Calculated properties

ZrSe2 [Cmcm] | r2SCAN+rVV10 | net spin moment: 0.00 μB/atom
Ge1 Hf1 Te1 [P4/nmm, no. 129] | r²SCAN | bulk elastic modulus: 95 GPa